Simulation summary

dissociation of adsorbed SiCl2OCH(CH3)2 into SiClOCH(CH3)2* and Cl* on Si-terminated C54 TiSi2(111) / rev-vdW-DF2 / Si-Cl distance in the transition state (breaking bond): 2.75 Å / magnitude of the transition state's imaginary frequency (rigid slab): 47 cm-1 / net Bader charge on the adsorbate in the transition state: -0.72 e / zero-point correction to the forward barrier: -0.02 eV